At the PBEsol level, KPb₂Rb₃Zn₂ (space group Pm) shows a calculated density of 4.558 g/cm³, an average nearest-neighbour interatomic distance of 3.222 angstrom, a cell parameter a of 6.872 angstrom, a unit-cell edge length b of 6.596 angstrom, a unit-cell edge length c of 7.088 angstrom and a conventional unit cell angle β of 107.6 deg. According to r²SCAN, PtSn₂ (space group I4/mcm) has a calculated density of 11.30 g/cm³, an average nearest-neighbour interatomic distance of 2.883 angstrom, a cell parameter a of 6.629 angstrom, a unit-cell edge length c of 5.787 angstrom and a ⟨d⟩ from the Pt site to its 10 NNs of 2.885 angstrom. At the r²SCAN level, CsCuTlBi (space group R3m) shows a calculated density of 7.212 g/cm³, an average nearest-neighbour interatomic distance of 3.089 angstrom, a cell parameter a of 4.638 angstrom, a unit-cell edge length c of 22.61 angstrom and a ⟨d⟩ from the Cu site to its 6 NNs of 2.882 angstrom. According to r²SCAN, Al₃Fe₂RhZr₃ (space group P-62m) has a calculated density of 6.514 g/cm³, an average nearest-neighbour interatomic distance of 2.600 angstrom, a cell parameter a of 7.025 angstrom, a unit-cell edge length c of 3.395 angstrom and a ⟨d⟩ from the Zr site to its 11 NNs of 2.881 angstrom. According to r²SCAN, CdHgSe₅Zn₃ (space group R3m) has a calculated density of 5.942 g/cm³, an average nearest-neighbour interatomic distance of 2.508 angstrom, a cell parameter a of 4.130 angstrom, a unit-cell edge length c of 51.30 angstrom and a ⟨d⟩ from the Se site to its 4 NNs of 2.545 angstrom. According to r²SCAN, HgSSnTe (space group P4/mmm) has a calculated density of 7.424 g/cm³, an average nearest-neighbour interatomic distance of 2.845 angstrom, a cell parameter a of 4.339 angstrom, a unit-cell edge length c of 5.689 angstrom and a ⟨d⟩ from the Hg site to its 6 NNs of 2.994 angstrom. According to r2SCAN+rVV10, CrSiSe3 (space group R-3) has a calculated density of 4.773 g/cm³, an average nearest-neighbour interatomic distance of 2.338 angstrom, a cell parameter a of 6.246 angstrom, a unit-cell edge length c of 19.59 angstrom and a ⟨d⟩ from the Se site to its 3 NNs of 2.486 angstrom. According to r²SCAN, CoFe₂Ni₉ (space group P4/mmm) has a calculated density of 8.953 g/cm³, an average nearest-neighbour interatomic distance of 2.476 angstrom, a cell parameter a of 3.512 angstrom, a unit-cell edge length c of 10.51 angstrom and a ⟨d⟩ from the Fe site to its 12 NNs of 2.482 angstrom. At the r²SCAN level, Ba₃N₂ (space group C2/m) shows a calculated density of 5.078 g/cm³, an average nearest-neighbour interatomic distance of 2.627 angstrom, a cell parameter a of 17.61 angstrom, a unit-cell edge length b of 4.016 angstrom, a unit-cell edge length c of 12.80 angstrom and a conventional unit cell angle β of 107.5 deg. Experiment gives Ba3N2 (phase not stated) a density of 4.783 g/cm³ (298 K). According to r²SCAN, In3Ga2N4As (space group I-4m2) has a calculated density of 6.463 g/cm³, an average nearest-neighbour interatomic distance of 2.117 angstrom, a cell parameter a of 3.528 angstrom, a unit-cell edge length c of 25.38 angstrom and a ⟨d⟩ from the N site to its 4 NNs of 2.095 angstrom. At the HSE06+D3 level, BrI₃La₂O₄Y₂ (space group I4mm) shows a calculated density of 5.453 g/cm³, an average nearest-neighbour interatomic distance of 2.645 angstrom, a cell parameter a of 5.644 angstrom, a unit-cell edge length c of 18.74 angstrom and a ⟨d⟩ from the Y site to its 4 NNs of 2.255 angstrom. According to r²SCAN, AgPt₄Zn₃ (space group I4/mmm) has a calculated density of 15.27 g/cm³, an average nearest-neighbour interatomic distance of 2.674 angstrom, a cell parameter a of 4.032 angstrom, a unit-cell edge length c of 14.50 angstrom and a ⟨d⟩ from the Ag site to its 12 NNs of 2.805 angstrom. At the r²SCAN level, Ba₄Ge (space group I4/m) shows a calculated density of 4.016 g/cm³, an average nearest-neighbour interatomic distance of 3.393 angstrom, a cell parameter a of 10.90 angstrom, a unit-cell edge length c of 4.328 angstrom and a ⟨d⟩ from the Ge site to its 8 NNs of 3.393 angstrom. At the PBEsol level, HfSeSi (space group P4/nmm) shows a calculated density of 9.013 g/cm³, an average nearest-neighbour interatomic distance of 2.663 angstrom, a cell parameter a of 3.583 angstrom, a unit-cell edge length c of 8.195 angstrom and a ⟨d⟩ from the Hf site to its 9 NNs of 2.772 angstrom. Experimentally, HfSeSi (P4/nmm) has a density of 8.65 g/cm³ (tetragonal, X-ray density) and a = 3.63, c = 8.32 Å (tetragonal). According to r²SCAN, BaIr (space group Cmcm) has a calculated density of 8.838 g/cm³, an average nearest-neighbour interatomic distance of 2.795 angstrom, a cell parameter a of 4.982 angstrom, a unit-cell edge length b of 10.79 angstrom, a unit-cell edge length c of 4.608 angstrom and a closest interatomic contact involving iridium of 2.422 angstrom. According to r²SCAN, MoO₆RhSr₂ (space group R-3) has a calculated density of 6.251 g/cm³, an average nearest-neighbour interatomic distance of 2.068 angstrom, a cell parameter a of 5.661 angstrom, a unit-cell edge length c of 13.50 angstrom and a ⟨d⟩ from the Mo site to its 6 NNs of 1.942 angstrom.